Relaxed structures from a DFT study of the reaction Ru(PhEt)(chd)* → Ru(chd)* + PhEt* on Ru(10-15) precovered with 5.9 O per nm²

They can include metastable forms and reference structures, such as a clean host or a free molecule. Learned potentials proposed many of the starting structures, and made any amorphous part.

A slab (O10Ru100), relaxed in rev-vdW-DF2 with the first 50 atoms held:
110
Lattice="14.2115 0 0 -6.4626 11.9131 0 0 0 25" pbc="T T F"
Ru 7.378 0.919 6
Ru 6.086 3.301 6
Ru 4.793 5.684 6
Ru 3.501 8.067 6
Ru 2.208 10.449 6
Ru 0.273 0.148 6.134
Ru -1.02 2.53 6.134
Ru -2.312 4.913 6.134
Ru -3.605 7.296 6.134
Ru -4.897 9.678 6.134
Ru 4.793 1.058 6.803
Ru 3.501 3.441 6.803
Ru 2.208 5.824 6.803
Ru 0.916 8.206 6.803
Ru -0.377 10.589 6.803
Ru 11.899 0.287 6.937
Ru 10.607 2.67 6.937
Ru 9.314 5.053 6.937
Ru 8.022 7.435 6.937
Ru 6.729 9.818 6.937
Ru 2.208 1.198 7.607
Ru 0.916 3.581 7.607
Ru -0.377 5.963 7.607
Ru -1.669 8.346 7.607
Ru -2.962 10.729 7.607
Ru 9.314 0.427 7.741
Ru 8.022 2.81 7.741
Ru 6.729 5.192 7.741
Ru 5.437 7.575 7.741
Ru 4.144 9.957 7.741
Ru -0.377 1.338 8.411
Ru -1.669 3.72 8.411
Ru -2.962 6.103 8.411
Ru -4.254 8.485 8.411
Ru -5.547 10.868 8.411
Ru 6.729 0.567 8.544
Ru 5.437 2.949 8.544
Ru 4.144 5.332 8.544
Ru 2.852 7.714 8.544
Ru 1.559 10.097 8.544
Ru 11.25 1.477 9.214
Ru 9.957 3.86 9.214
Ru 8.665 6.242 9.214
Ru 7.372 8.625 9.214
Ru 6.08 11.008 9.214
Ru 4.144 0.706 9.348
Ru 2.852 3.089 9.348
Ru 1.559 5.471 9.348
Ru 0.267 7.854 9.348
Ru -1.026 10.237 9.348
Ru 8.66 1.612 9.973
Ru 7.384 4.002 10.02
Ru 6.083 6.381 10.015
Ru 4.799 8.773 10.02
Ru 3.517 11.172 10.022
Ru 1.56 0.828 10.11
Ru 0.259 3.25 10.116
Ru -1.005 5.602 10.14
Ru -2.328 7.998 10.099
Ru -3.615 10.399 10.167
Ru 6.079 1.748 10.804
Ru 4.766 4.127 10.769
Ru 3.498 6.511 10.797
Ru 2.16 8.879 10.824
Ru 0.885 11.3 10.829
Ru 11.899 3.382 10.902
Ru 10.573 5.734 10.935
Ru 9.282 8.11 10.923
Ru 7.986 10.478 10.907
Ru 13.17 0.988 10.963
Ru 3.515 1.891 11.647
Ru 0.924 6.653 11.594
Ru -0.357 9.051 11.649
Ru 10.657 1.139 11.748
Ru 2.161 4.301 11.654
Ru 8.025 5.86 11.714
Ru -1.667 11.431 11.663
Ru 9.303 3.567 11.757
Ru 6.726 8.234 11.813
Ru 5.404 10.689 11.839
Ru 0.929 2.058 12.32
Ru -0.401 4.385 12.403
Ru -1.724 6.742 12.36
Ru -3.066 9.174 12.383
Ru 7.943 1.269 12.548
Ru 6.644 3.678 12.463
Ru 2.898 10.709 12.457
Ru -4.3 11.519 12.494
Ru 5.383 6.035 12.559
Ru 4.206 8.492 12.603
Ru 9.92 6.903 13.097
Ru 8.691 9.313 13.123
O 9.608 2.143 13.153
Ru 12.686 2.119 13.227
Ru 4.203 3.89 13.233
Ru 11.268 4.66 13.152
Ru 7.336 11.785 13.235
O 2.543 1.421 13.348
Ru 5.56 1.427 13.252
Ru 2.875 6.101 13.319
O -1.454 8.46 13.271
Ru 0.336 11.047 13.327
Ru 1.629 8.515 13.396
O 5.827 7.677 13.566
O 4.486 10.244 13.608
O -1.378 3.993 14.122
O -5.263 10.926 14.191
O 1.968 7.025 14.612
O 0.736 9.777 14.585
O 13.05 0.932 14.657
